Formula & Space group & Case & Functional & κ$_{lat}$ [W/mK] & κ$_L$ (isotopically pure) [W/mK] & Phonon thermal conductivity for a grain size of 100 nm [W/mK] & Lattice contribution to the thermal diffusivity [mm²/s] & Isochoric heat capacity per unit volume [MJ/(m³ K)] & Anharmonic phonon line width in % of frequency (heat-capacity-weighted average) \\
\hline
Y$_3$CuGeS$_7$ & No. 173 & absolute temperature 300 K & r²SCAN & 2.0 & 2.1 & 1.4 & 1.1 & 1.83 & 2.0 \\